First-principles data

## amorphous In-Ga-Zn oxide (In:Ga:Zn = 3:2:1), In atom (bonded to 6 O; 2.47 Å from the defect) at an O vacancy with one H 6.8 Å away (charge +1; as H on metal; the missing O was bonded to 2 In, 1 Ga and 1 Zn; the metals nearest to the vacant site are Zn at 1.9 Å, In at 1.9 Å, Ga at 2.3 Å, In at 2.5 Å and In at 3.4 Å)
r2SCAN results
remark: such values missed their lab check, which had only other elements; a learned potential made the glass; includes a lasting rearrangement of the glass
QCC C_Q for In-115: 188 MHz
asymmetry parameter η of the electric field gradient tensor: 0.78

## AlF2I* on Al-terminated D0₂₃ (tI16) ZrAl3(110)
detailed balance with unit sticking on rev-vdW-DF2 results
remark: this method missed its lab check on binding energies
log10 of the desorption rate constant in s⁻¹ at 200 °C: -7.5
log10 of the desorption rate constant in s⁻¹ at 300 °C: -3.2
log10 of the desorption rate constant in s⁻¹ at 400 °C: -0.2

## the reaction HCOOH* → HCOO* + H* on Ru(10-15) precovered with 1.2 dmbd per nm², 1.69 nm² cell, dmbd: 2,3-dimethylbutadiene
harmonic transition-state theory on rev-vdW-DF2 results
remark: this method missed its lab check on clean surfaces' barriers; any barrier to entering the layer is left out
log10 γ (reaction probability per gas-phase collision with the surface, no blocking by the layer, 300 °C): 0.0

## O atom in an interstitial position near the boundary between monoclinic HfO2(001) and amorphous SiO2, 0.1 Å into the amorphous SiO2 from interface 2, bonded to 2 Si at charge 0, bonded to 2 Si at charge -2, Fermi level at the VBM of monoclinic HfO2, against O2 molecules
HSE06 results
remark: one site in one model; includes a wider rearrangement of the stack; the defect moves or rebonds away from this site; its depth differs with its charge; not checked against measurements
E^f (q = -2): 4.14 eV

## amorphous gallium zinc oxide with an atomic Ga:Zn ratio of 1:1, Ga atom (bonded to 4 O at 1.79 to 1.88 Å), quenched structure 5, no defects
LAK on r²SCAN geometries results
remark: such values missed their lab check; a learned potential made the glass
C_Q(⁷¹Ga): -19.1 MHz

## reaction Si2H6* → SiH3SiH2* + H* on Si-terminated CoSi2(111) precovered with 1.8 PF3 per nm², supercell area of 1.12 nm²
harmonic transition-state theory on r²SCAN+rVV10//rev-vdW-DF2 results
remark: the same calculation in rev-vdW-DF2 missed its lab check on clean surfaces' barriers; the barrier may be far too high, as the top wasn't joined to the reactant; no saddle, as the path falls straight to the products
log10 of the forward rate constant in s⁻¹ at 200 °C: 10.6
log10 of the forward rate constant in s⁻¹ at 300 °C: 10.9
log10 of the forward rate constant in s⁻¹ at 400 °C: 11.0

## pristine AlN(11-20), reaction GaCl3(g) → GaCl2* + Cl* (dissociative adsorption; GaCl2 goes to the Al atom and Cl to the N atom) at two bonded surface atoms (bare Al and bare N), cell area 1.07 nm²
RPBE//r²SCAN+rVV10 results
remark: r2SCAN+rVV10 missed its lab check on barriers; other bonds change too
activation energy of the backward reaction: 0.49 eV

## amorphous indium zinc oxide with an atomic In:Zn ratio of 1:3, defect-free
LAK on r²SCAN geometries results
remark: such values missed their lab check; a learned potential made the glass
highest average absolute ⁶⁷Zn quadrupole coupling constant C_Q of 7 quenched models: 21.8 MHz
1σ scatter of the mean quadrupole coupling constant magnitude C_Q of ⁶⁷Zn over 7 quenched samples: 0.9 MHz

## isolated Nb adatom on Ir(100)
transition-state theory on PBEsol with r²SCAN+rVV10's prefactor results
remark: the same calculation in r2SCAN+rVV10 missed its lab check on barriers
single-path hopping rate in the most favourable direction at 25 °C: 4.1e-10 s⁻¹
single-path hopping rate in the most favourable direction at 100 °C: 9.9e-06 s⁻¹
single-path hopping rate in the most favourable direction at 250 °C: 0.99 s⁻¹
single-path hopping rate in the most favourable direction at 400 °C: 580 s⁻¹

## aqueous conversion of [Sn(SO4)2]²⁻ (distorted pyramidal, with the ion at the apex, singlet, ligand bound by 4 sulfuryl O) to [Sn(SO4)2(H2O)2]²⁻ (seesaw, singlet, ligand bound by 2 sulfuryl O), balanced by liquid water; ligand, in any protonation state: sulfate
PBE0-D3(BJ)/SMD//B3LYP-D4 with no outer waters results
remark: not checked against measurements
standard-state Gibbs free energy change (25 °C): -7.6 kJ/mol

## interstitial Ru inside the layer in free-standing monolayer 2H-MoS2
r²SCAN+rVV10 results
remark: the same atoms are lower as another defect; not checked against measurements
binding energy of the free neutral atom to the sheet (positive if bound): 1.85 eV

## amorphous indium zinc oxide with an atomic In:Zn ratio of 5:1, In atom (bonded to 5 O at 2.08 to 2.22 Å), quenched structure 7, no defects
r²SCAN with semicore states results
remark: such values missed their lab check, which had only other elements; a learned potential made the glass
QCC C_Q for In-115: -212 MHz